First-principles data

Crystal; Space group; Functional; Result
copper indium germanide Cu6InGe; Pmm2; r²SCAN; "electrons per atom (filled shells, Ge 4s) 1.6; band centre from the Fermi level (filled shells, Ge 4s) -9.02 eV; electrons per atom (filled shells, Ge 4p) 3.4; band centre from the Fermi level (filled shells, Ge 4p) -4.17 eV"
La-Fe-Al compound La6Fe9Al5; I4/mcm; r²SCAN; "electrons per atom (filled shells, Al 3p) 2.4; band centre from the Fermi level (filled shells, Al 3p) -2.30 eV"
ZnSnP2O7; P-1; r²SCAN; "electrons per atom (filled shells, Zn 3d) 9.9; band centre from the valence band top (filled shells, Zn 3d) -5.49 eV; electrons per atom (filled shells, Sn 5s) 1.8; band centre from the valence band top (filled shells, Sn 5s) -3.26 eV; electrons per atom (filled shells, Sn 5p) 1.0; band centre from the valence band top (filled shells, Sn 5p) -4.05 eV"
silver zinc fluoride Ag6Zn3F14; P3; r²SCAN; "electrons per atom (filled shells, Ag 4d) 9.7; band centre from the valence band top (filled shells, Ag 4d) -1.19 eV; electrons per atom (filled shells, Zn 3d) 9.9; band centre from the valence band top (filled shells, Zn 3d) -4.18 eV; electrons per atom (filled shells, F 2p) 5.7; band centre from the valence band top (filled shells, F 2p) -3.54 eV"
Pr2O2Te; I4/mmm; r²SCAN; "electrons per atom (filled shells, Pr 5d) 1.4; band centre from the valence band top (filled shells, Pr 5d) -3.44 eV; electrons per atom (filled shells, O 2p) 4.8; band centre from the valence band top (filled shells, O 2p) -3.37 eV; electrons per atom (filled shells, Te 5s) 1.7; band centre from the valence band top (filled shells, Te 5s) -10.08 eV"
Ru-Ga-Sn compound Ru4Ga3Sn; P4/mmm; r²SCAN; "electrons per atom (filled shells, Sn 5s) 1.1; band centre from the Fermi level (filled shells, Sn 5s) -8.75 eV; electrons per atom (filled shells, Sn 5p) 2.4; band centre from the Fermi level (filled shells, Sn 5p) -4.42 eV"
barium zinc tin silicide Ba2Zn4SnSi3; P-4m2; r²SCAN; "electrons per atom (filled shells, Ba 5p) 6.0; band centre from the Fermi level (filled shells, Ba 5p) -13.59 eV; electrons per atom (filled shells, Zn 3d) 10; band centre from the Fermi level (filled shells, Zn 3d) -7.65 eV; electrons per atom (filled shells, Sn 5s) 1.7; band centre from the Fermi level (filled shells, Sn 5s) -7.44 eV"
dolomite CaMg(CO3)2; R-3; r²SCAN; "electrons per atom (filled shells, C 2p) 1.4; band centre from the valence band top (filled shells, C 2p) -5.83 eV; electrons per atom (filled shells, O 2p) 4.9; band centre from the valence band top (filled shells, O 2p) -2.97 eV"
C16H11NO; P-1; r²SCAN+rVV10; "electrons per atom (filled shells, N 2p) 3.5; band centre from the valence band top (filled shells, N 2p) -4.07 eV"
lanthanum iron boride LaFe2B2; I4/mmm; r²SCAN; "electrons per atom (filled shells, La 5d) 2.0; band centre from the Fermi level (filled shells, La 5d) -2.85 eV; electrons per atom (filled shells, La 4f) 0.2; band centre from the Fermi level (filled shells, La 4f) -1.92 eV; electrons per atom (filled shells, Fe 3d) 6.8; band centre from the Fermi level (filled shells, Fe 3d) -2.54 eV"
strontium nickel iridium germanide SrNiIrGe2; I-4m2; r²SCAN; "electrons per atom (filled shells, Ni 3d) 8.9; band centre from the Fermi level (filled shells, Ni 3d) -2.29 eV; electrons per atom (filled shells, Ir 5d) 8.2; band centre from the Fermi level (filled shells, Ir 5d) -3.30 eV; electrons per atom (filled shells, Ge 4s) 1.5; band centre from the Fermi level (filled shells, Ge 4s) -9.27 eV"
C8H22N8NiO10; P-1; r²SCAN+rVV10; "electrons per atom (filled shells, N 2p) 4.0; band centre from the valence band top (filled shells, N 2p) -5.67 eV; electrons per atom (filled shells, H 1s) 0.5; band centre from the valence band top (filled shells, H 1s) -7.49 eV"
La2(HPO3)3; Pnma; r²SCAN; "electrons per atom (filled shells, La 5d) 1.0; band centre from the valence band top (filled shells, La 5d) -2.97 eV; electrons per atom (filled shells, La 4f) 0.2; band centre from the valence band top (filled shells, La 4f) -1.93 eV; electrons per atom (filled shells, H 1s) 1.1; band centre from the valence band top (filled shells, H 1s) -3.72 eV"
Cu5ZnAl2; I4/mmm; r²SCAN; "electrons per atom (filled shells, Cu 3d) 9.8; band centre from the Fermi level (filled shells, Cu 3d) -3.65 eV; electrons per atom (filled shells, Zn 3d) 10; band centre from the Fermi level (filled shells, Zn 3d) -7.81 eV; electrons per atom (filled shells, Al 3p) 2.8; band centre from the Fermi level (filled shells, Al 3p) -4.45 eV"
tungsten boride W3B2; P4/mbm; r²SCAN; "electrons per atom (filled shells, W 5d) 4.9; band centre from the Fermi level (filled shells, W 5d) -4.16 eV; electrons per atom (filled shells, B 2p) 2.6; band centre from the Fermi level (filled shells, B 2p) -5.38 eV"
Ag-Au-Zn compound AgAuZn3; Cmcm; r²SCAN; "electrons per atom (filled shells, Ag 4d) 9.9; band centre from the Fermi level (filled shells, Ag 4d) -4.95 eV; electrons per atom (filled shells, Au 5d) 9.8; band centre from the Fermi level (filled shells, Au 5d) -5.10 eV; electrons per atom (filled shells, Zn 3d) 10; band centre from the Fermi level (filled shells, Zn 3d) -7.85 eV"